Computed values

rigid-ion Morse (force field) run on rhombohedral CoZnSn2O6 (cobalt zinc tin oxide) in #146 finished: lowest optical phonon at the zone centre (negative if imaginary) = 130.8 cm⁻¹
EAM (force field) run on tetragonal Ag-Au compound Ag2Au in #139, constrained to the Pd2Au lattice finished: lowest optical phonon at the zone centre (negative if imaginary) = 106.3 cm⁻¹
PET-MAD-S 1.6 (machine-learned potential) run on orthorhombic BaYCuSe3 (barium yttrium copper selenide) in #63 finished: lowest optical phonon at the zone centre (negative if imaginary) = 51.79 cm⁻¹
PET-MAD-S 1.6 (machine-learned potential) run on tetragonal BaCdBiF (barium cadmium bismuth fluoride) in #129 finished: lowest optical phonon at the zone centre (negative if imaginary) = 37.83 cm⁻¹
SevenNet-l3i5 (machine-learned potential) run on cubic RbCs2As (rubidium cesium arsenide) in #225 finished: lowest optical phonon at the zone centre (negative if imaginary) = 38.17 cm⁻¹
HSE06 run on Pd7Co in Fm-3m finished: lowest optical phonon at the zone centre (negative if imaginary) = 86.29 cm⁻¹
PET-MAD-S 1.6 (machine-learned potential) run on trigonal Ga6P2AsSb3 in #156 finished: lowest optical phonon at the zone centre (negative if imaginary) = 35.22 cm⁻¹
HISS run on TaPd in P4/nmm, +3% biaxial strain in the (001) plane finished: lowest optical phonon at the zone centre (negative if imaginary) = 137.8 cm⁻¹
PBEsol run on CsCl-type PdCu, (111)-plane biaxial strain: -0.5% finished: lowest optical phonon at the zone centre (negative if imaginary) = 220.5 cm⁻¹
PBEsol run on orthorhombic FrNiH (francium nickel hydride) in #63 finished: lowest optical phonon at the zone centre (negative if imaginary) = 41.95 cm⁻¹
PET-MAD-S 1.6 (machine-learned potential) run on hexagonal Mo4ZnSiC2 in #187 finished: lowest optical phonon at the zone centre (negative if imaginary) = 84.35 cm⁻¹
LDA run on Cu2ZnGeTe4 in I-4 finished: lowest optical phonon at the zone centre (negative if imaginary) = 55.40 cm⁻¹
PBEsol run on trigonal GaAl3B2Sb6 in #156 finished: lowest optical phonon at the zone centre (negative if imaginary) = 31.35 cm⁻¹
r2SCAN run on chalcopyrite zinc germanium arsenide finished: lowest optical phonon at the zone centre (negative if imaginary) = 74.78 cm⁻¹
PBEsol run on rhombohedral Mo-Ni compound MoNi3 in #166 finished: lowest optical phonon at the zone centre (negative if imaginary) = 100.4 cm⁻¹
PBEsol run on TaMnIrAl in F-43m, +1.5% uniaxial strain along [111] finished: lowest optical phonon at the zone centre (negative if imaginary) = 165.5 cm⁻¹
GFN1-xTB (tight binding) run on B8 aluminum arsenide, (0001)-plane biaxial strain: +1.2% (remark: doubtful: it relaxed to a cell whose proportions differ from the given one's by over 8%) finished: lowest optical phonon at the zone centre (negative if imaginary) = 117.6 cm⁻¹
PBEsol run on monoclinic BeZn5SSe5 in #6 finished: lowest optical phonon at the zone centre (negative if imaginary) = 49.42 cm⁻¹, mean electronic relative permittivity = 6.960, long-wavelength refractive index (mean over directions) = 2.638
r²SCAN+D3(BJ) run on rhombohedral GePTe3 in #148, +3% biaxial strain in (0001), no Poisson relaxation (remark: doubtful: it relaxed to a cell whose proportions differ from the given one's by over 8%) finished: lowest optical phonon at the zone centre (negative if imaginary) = 35.64 cm⁻¹
SevenNet-0 (machine-learned potential) run on tetragonal Ba3Tl2O5Se in #123 finished: lowest optical phonon at the zone centre (negative if imaginary) = -88.74 cm⁻¹
GAM run on rhombohedral Hg5Se2Te3 in #160, uniaxial [1-100] strain of +1.5% finished: lowest optical phonon at the zone centre (negative if imaginary) = 15.66 cm⁻¹
PBEsol run on trigonal YZrAu2Ge2 (yttrium zirconium gold germanide) in #156 finished: lowest optical phonon at the zone centre (negative if imaginary) = 48.53 cm⁻¹
PET-OMAD-S+D3(BJ) (machine-learned potential) run on tetragonal YSc2InN4 (yttrium scandium indium nitride) in #99 finished: lowest optical phonon at the zone centre (negative if imaginary) = 111.4 cm⁻¹
LDA run on tetragonal Ba2BeN2 (barium beryllium nitride) in #139 finished: lowest optical phonon at the zone centre (negative if imaginary) = 64.98 cm⁻¹